* Si3CGe2 in Imm2: PBEsol density of states within about 0.4 eV of the Fermi level 0.099 states/eV per atom
* MoSi$_4$W in No. 11, neutral silicon-site vacancy (next to 3 Mo, 5 Si and 2 W), 24 atoms per supercell: PBEsol density of states within about 0.4 eV of the Fermi level 0.383 states/eV per atom
* GeSiSn in No. 156, indium on the germanium site (next to 1 Ge and 3 Sn), sublattice concentration 1/8: PBE+D3(BJ) density of states within about 0.4 eV of the Fermi level 0.116 states/eV per atom
* L12 Au$_3$Pt, nickel on the platinum site, sublattice concentration 1/8: PBEsol (remark: doubtful) density of states within about 0.4 eV of the Fermi level 0.493 states/eV per atom
* hexagonal PtSn: MS2 density of states within about 0.4 eV of the Fermi level 0.389 states/eV per atom
* CuAlTe2 in R-3m, Zn substituting for Cu, 1 in 7: SCAN density of states within about 0.4 eV of the Fermi level 0.317 states/eV per atom
* MoS$_8$TaW$_2$ in No. 25, arsenic on the sulfur site (next to 2 Ta and 1 W), sublattice concentration 1/16: r2SCAN+D3(BJ) density of states within about 0.4 eV of the Fermi level 0.240 states/eV per atom
* PtSSe in P3m1, Bi substituting for Se (site 2 of 5), 20% Bi: PBE+D3(BJ) density of states within about 0.4 eV of the Fermi level 0.268 states/eV per atom
* C$_4$Hf$_2$NbV in No. 47, nitrogen on the carbon site (next to 4 Hf and 2 V), dopant: N, 25%: r2SCAN density of states within about 0.4 eV of the Fermi level 0.462 states/eV per atom
* ClY, sulfur on the chlorine site in a sheet, dopant: S, 12.5%: r2SCAN density of states within about 0.4 eV of the Fermi level 0.928 states/eV per atom
* Fe$_5$Ni$_4$Pt$_3$ in No. 6: LDA density of states within about 0.4 eV of the Fermi level 1.175 states/eV per atom, spin polarisation near the Fermi level -20.95 %, largest spin moment on one atom 2.654 μB
* Al2Rh in P4/mmm: r2SCAN density of states within about 0.4 eV of the Fermi level 0.342 states/eV per atom
* PPbSeY in No. 123, neutral native yttrium interstitial, 32 atoms per supercell: PBE density of states within about 0.4 eV of the Fermi level 0.237 states/eV per atom
* Bi$_2$Rb in No. 227, cesium on the rubidium site, sublattice concentration 1/8: revPBE+D3(BJ) (remark: doubtful) density of states within about 0.4 eV of the Fermi level 0.428 states/eV per atom
* IrRu2HfO8 in Pmmm, neutral O-site vacancy (V_O) (next to 3 Ru), 24-atom host supercell: PBE density of states within about 0.4 eV of the Fermi level 0.572 states/eV per atom
* ZrTi3N4 in Cmmm, neutral B interstitial, 32-atom cell: vdW-DF-cx density of states within about 0.4 eV of the Fermi level 0.369 states/eV per atom
* IrO$_4$Ti in No. 47, fluorine on the oxygen site (next to 1 Ir and 2 Ti), sublattice concentration 1/16: PBE density of states within about 0.4 eV of the Fermi level 0.280 states/eV per atom
* BiAlAg6 in Pmm2, Si replacing Al (Si_Al), 1 in every 4 substituted: PBEsol density of states within about 0.4 eV of the Fermi level 0.283 states/eV per atom
* AlCo$_4$Ti in No. 216: LDA density of states within about 0.4 eV of the Fermi level 1.313 states/eV per atom
* Ti3Se4 in P63/m: GFN1-xTB (tight binding) (remark: doubtful: it relaxed to a cell whose proportions differ from the given one's by over 8%) density of states within about 0.4 eV of the Fermi level 2.364 states/eV per atom
* H$_6$LaNd in No. 166, yttrium on the neodymium site, sublattice concentration 1/4: PBE (remark: doubtful) density of states within about 0.4 eV of the Fermi level 0.232 states/eV per atom, spin polarisation near the Fermi level 88.77 %
* C$_2$NbSc in No. 166, neutral niobium-site vacancy, -0.5% equibiaxial strain in (0001) ∥ cubic {111}, supercell size: 28 atoms: r2SCAN density of states within about 0.4 eV of the Fermi level 0.343 states/eV per atom
* PdPtSi$_2$ in No. 26: PBEsol density of states within about 0.4 eV of the Fermi level 0.255 states/eV per atom
* IrMo$_3$ in No. 223, platinum on the iridium site, dopant: Pt, 12.5%: rSCAN density of states within about 0.4 eV of the Fermi level 1.062 states/eV per atom
* MoN$_2$Ti in No. 187, neutral titanium-on-molybdenum antisite defect, 36 atoms per supercell: PBE density of states within about 0.4 eV of the Fermi level 0.354 states/eV per atom
* BaPPt in No. 198, selenium on the phosphorus site, sublattice concentration 1/8: r2SCAN+rVV10 density of states within about 0.4 eV of the Fermi level 0.389 states/eV per atom
* Al$_5$W in No. 182: PBE density of states within about 0.4 eV of the Fermi level 0.178 states/eV per atom
* Al$_5$Cu$_2$NbRh$_5$Ti in No. 99: optB88-vdW density of states within about 0.4 eV of the Fermi level 0.470 states/eV per atom
* N$_4$Ti$_7$Zr in No. 38, neutral titanium-site vacancy (site 3 of 4), 24 atoms per supercell: PBEsol+SOC density of states within about 0.4 eV of the Fermi level 0.650 states/eV per atom
* IrPt in No. 166, neutral platinum-on-iridium antisite defect, 32 atoms per supercell: PBEsol density of states within about 0.4 eV of the Fermi level 1.296 states/eV per atom
* SbSn$_2$ in No. 3: PBEsol density of states within about 0.4 eV of the Fermi level 0.481 states/eV per atom
* MoPtTe$_8$W$_2$ in No. 6: PBE density of states within about 0.4 eV of the Fermi level 0.476 states/eV per atom